First-principles data

- cubic Sc<sub>3</sub>BSn (space group Pm-3m): GGA-PBEsol lattice parameter a 4.605 Å, crystallographic density D<sub>x</sub> 4.497 g/cc, mean nearest-neighbour (NN) spacing 2.493 Å, mean separation ⟨d⟩ between tin and its 12 closest neighbors 3.256 Å; vs expt.: a = 4.571 Å (antiperovskite)
- Sb4Se3 (space group Pnma): HSE06+D3(BJ) calculated minimum vertical band gap 1.269 eV, hole effective mass m<sub>h</sub>* harmonically averaged over directions 0.241 m_0, Hill shear modulus 12.40 GPa, Hill-averaged Young's modulus 30.29 GPa, Voigt-Reuss-Hill Poisson ratio ν<sub>VRH</sub> 0.222